DFT results

(101)-oriented α-cristobalite SiO2 with a single-silanol surface concentration of 4.9 × 10¹⁴ cm⁻², Cl atom (in C3H7Cl3MoO; bonded to Mo; accepting an H bond from O; one of 3 alike) of the adsorbed product of the step O-MoCl4* + iPrOH → O-MoCl3(OiPr)* + HCl (earlier: MoCl5 binds at O-H and loses Cl as HCl), coverage 0.61 × 10¹⁴ cm⁻² | PBEsol ΔSCF on r2SCAN+rVV10 geometries (remark: its lab check passed, but had no case like this; the product may have lower forms) | Cl 2p3/2 BE (vs. E_vac of the adsorbate-free surface, one-point calibration to experiment) 204.42 eV
bare Ru(0001), Cl atom (bonded to Nb) of intact adsorbed NbCl5, coverage 0.99 per nm² | PBEsol ΔSCF on r2SCAN+rVV10 geometries (remark: its lab check passed, but had no case like this; a charge-transfer final state, so the main line may lie higher) | Cl 2p3/2 binding energy (referenced to the Fermi level, calibrated to one measured line) 197.55 eV
hydroxyl-covered monoclinic HfO2(-111) with OH densities of 2.3 nm⁻² (terminal) and 2.3 nm⁻² (bridging), Cl atom (in ClF, which has no bond to the surface; bonded to F) of reacted ClF3 (split into ClF2 (on Hf) and F (on Hf)), coverage 0.76 × 10¹⁴ cm⁻² | HSE06 ΔSCF on r2SCAN+rVV10 geometries (remark: its lab check passed, but had no case like this; other products may be lower; less sure, as electrons probably drifted into a level that the hole pulls down) | Cl 2p3/2 BE (vs. E_vac of the adsorbate-free surface, one-point calibration to experiment) 206.14 eV
OH-terminated amorphous Al2O3 (7.2 OH nm⁻²), Cl atom (bonded to Hf; accepting an H bond from O; Cl-Hf 2.50 Å) of intact adsorbed HfCl4, coverage 0.90 × 10¹⁴ cm⁻² | HSE06 ΔSCF on r2SCAN+rVV10 geometries (remark: its lab check passed, but had no case like this; one small patch, and a learned potential made the glass; the surface is metastable, as it has a lower form; a bond of the surface opens) | Cl 2p3/2 BE (vs. E_vac of the adsorbate-free surface, one-point calibration to experiment) 203.46 eV